Calculated properties

When InGaAl2N4 (C2/m) (pressurized to 5 GPa) is calculated with DD-RSH-CAM, the theoretical band gap is 4.04 eV.
We ran PET-OMat-S (machine-learned potential) on L21 MnCo2Si ((001) in-plane biaxial strain of +1%) and found that its strain energy is 1.630 meV per atom and its direction-averaged in-plane stress σip (positive for tension) is 2.430 GPa.
When CsRbK2ZnP2 (R3m) is calculated with LDA, the me* is 0.29 m0.
We ran SevenNet-l3i5+D3(BJ) (machine-learned potential) on Li2ZrCl6 (R-3) and found that its Voigt–Reuss–Hill shear modulus is 9.71 GPa, its aggregate Young's modulus Y (VRH) is 23.67 GPa, its single-crystal elastic constant C11 is 47.86 GPa, its single-crystal elastic constant C12 is 13.14 GPa, its single-crystal elastic constant C13 is 3.17 GPa and its single-crystal elastic constant C33 is 14.96 GPa.
We ran revTPSS on MoRu (Pm-3m) and found that its atomic volume is 14.8 A^3/atom.
When ordered Si0.5Ge0.5O2 (I-4m2) is calculated with HSE06, the theoretical band gap is 5.60 eV.
When CsNa2TlCl4 (P2/m) is calculated with PET-OMat-S (machine-learned potential), the formation energy is -1.76 eV per atom.
We ran PET-MAD-S 1.6 (machine-learned potential) on KAgSiF6 (P312) and found that its softest optical mode frequency at q = 0 (negative if unstable) is 30.21 cm^-1.
When Cd2Zn3Se3Te2 (R3m) ((11-20) in-plane biaxial strain of -1%) is calculated with WC (remark: doubtful: the gap is so narrow that the bands may be crossed or inverted), the theoretical Eg^dir is 0.066 eV.
When GaAl3B2P6 (P3m1) is calculated with r²SCAN, the theoretical band gap is 1.07 eV.
We ran PET-OMat-S (machine-learned potential) on MoCo8 (I4/mmm) and found that its single-crystal elastic constant C44 is 141.5 GPa, its νH is 0.270, its longitudinal sound velocity vl (polycrystalline) is 5.709 km/s, its transverse acoustic velocity vT in polycrystalline form is 3.205 km/s and its Debye temperature from elastic constants is 474.4 K.
When In6SbPTe4 (C2/m) is calculated with HSE06, the N(E) within ~0.4 eV of EF is 0.262 states/eV per atom.
When NiRh2Ga3 (P4/mmm) is calculated with LDA (VWN), the N(E) within ~0.2 eV of EF is 0.495 states/eV per atom.
We ran HSE06 on YCrF6 (R-3) and found that its theoretical band gap is 5.77 eV.
When LaAuSO2 (P21) (-3.6% (001) biaxial strain, out-of-plane dimension fixed) is calculated with GW (G0W0 from PBE), the theoretical Eg^dir is 2.848 eV.
We ran HSE06 on Mg2Y6Ga3Si (I4mm) and found that its formation energy is -0.48 eV per atom.
We ran HSE06 on LaCo4Al3 (R-3m) (on the lattice of LaPt4Al3) and found that its N(E) within ~0.2 eV of EF is 0.827 states/eV per atom.
We ran rev-vdW-DF2 on NbFe4Pd (F-43m) and found that its N(E) within ~0.2 eV of EF is 1.051 states/eV per atom, its spin polarization around the Fermi energy is -24.65 % and its maximum site-projected spin moment is 1.680 Bohr magnetons.
When TlMgScI2Br4 (C2) is calculated with PET-OMAD-S+D3(BJ) (machine-learned potential), the formation energy is -1.56 eV per atom.
We ran r²SCAN on ordered GdP0.75Sb0.25 (Cmmm) and found that its longitudinal sound velocity vl (polycrystalline) is 4.639 km/s, its transverse acoustic velocity vT in polycrystalline form is 2.765 km/s and its Debye temperature from elastic constants is 310.2 K.
We ran LDA on ordered Mg0.5Cd0.5Ge2 (P2/m) and found that its atomic volume is 21.0 A^3/atom.
We ran MGGAC on SnTe (Pnma) ((100) in-plane biaxial strain of -3%) and found that its N(E) within ~0.2 eV of EF is 0.044 states/eV per atom.
When ordered In0.5Ga0.5P (P3m1) is calculated with r²SCAN, the softest optical mode frequency at q = 0 (negative if unstable) is 65.36 cm^-1, the lattice thermal conductivity at 300 K, averaged over x, y and z is 47.53 W/(m·K), the κ_lat ⊥ c at 300 K is 48.91 W/(m·K), the κph ∥ c at 300 K is 44.76 W/(m·K) and the average κL at 300 K (isotopically pure) is 48.78 W/(m·K).
We ran BEEF-vdW on RbMgSbI6 (P312) (pressurized to 2 GPa) (remark: without LO-TO splitting) and found that its highest Γ-point phonon frequency is 228 cm^-1.
We ran PET-OMAD-S (machine-learned potential) on K2CdCl4 (C2/m) and found that its Debye temperature from elastic constants is 191.2 K.
We ran LDA on La2FeMo3C4 (C222) (remark: doubtful: it includes the strain energy of another functional's geometry) and found that its formation energy is 0.12 eV per atom.
When Sb4Se4BrCl3 (P3m1) is calculated with r2SCAN+D3(BJ), the atomic volume is 28.6 A^3/atom.
We ran PBEsol+DMFT on La3CoSb (Pm-3m) and found that its long-time d-shell moment in the paramagnet (maximum over sites) is 0.038 Bohr magnetons, its highest instantaneous on-site magnetic moment of the d electrons is 1.375 Bohr magnetons and its ratio of the quasiparticle effective mass to the band mass is 1.032.
When As2Te5 (Fdd2) is calculated with HSE06 (remark: doubtful: it relaxed to a cell whose proportions differ from the given one's by over 8%), the atomic volume is 45.2 A^3/atom.
When Mg3Hf2ZrNi6 (Immm) is calculated with HISS, the theoretical band gap is 0.00 eV.
When Mo2IrSi3 (P4/mmm) (+3% biaxial strain in the (110) plane) is calculated with r²SCAN (remark: without LO-TO splitting), the highest Γ-point phonon frequency is 359 cm^-1.
We ran HSE06 on Y2S2Se (Immm) (+6.75% shear strain between [010] and [100]) and found that its theoretical Eg^dir is 3.088 eV.